zirconia (Pca2$_{1}$), Ba replacing Zr by r²SCAN (remark: this charge state isn't settled) => Bader charge of the Ba atom in charge state +4 1.59 e, Bader charge of the Ba atom in charge state +1 1.58 e, Bader charge of the Ba atom in charge state -2 1.53 e
α-tin monoxide, Ba replacing Sn by r2SCAN+rVV10 => Bader charge of the Ba atom in charge state 0 1.46 e
zinc-blende GeSi (F-43m), Ba on Ge's site by r²SCAN => Bader charge of the Ba atom in charge state 0 1.10 e, Bader charge of the Ba atom in charge state -1 1.14 e, Bader charge of the Ba atom in charge state -2 1.16 e
Si2ON2 (Cmc21), Ba on Si's site by r²SCAN (remark: this charge state isn't settled) => Bader charge of the Ba atom in charge state +3 1.57 e, Bader charge of the Ba atom in charge state +2 1.55 e, Bader charge of the Ba atom in charge state +1 1.52 e
B-tantalum pentoxide, Ba replacing Ta by r²SCAN (remark: this charge state isn't settled) => Bader charge of the Ba atom in charge state +1 1.63 e, Bader charge of the Ba atom in charge state 0 1.62 e, Bader charge of the Ba atom in charge state -3 1.59 e
ordered Sc$_{0.125}$Al$_{0.875}$N (Cm), Ba replacing Sc, an ordered alloy by r²SCAN (remark: this charge state isn't settled) => Bader charge of the Ba atom in charge state +3 1.43 e
magnesium aluminate spinel (Fd$\bar{3}$m), Ba replacing Mg by r²SCAN => Bader charge of the Ba atom in charge state 0 1.50 e
bixbyite In2O3 (Ia-3), Ba on In's site, on the 8a site with 6 O neighbours at a mean 2.18 Å by r²SCAN => Bader charge of the Ba atom in charge state -1 1.53 e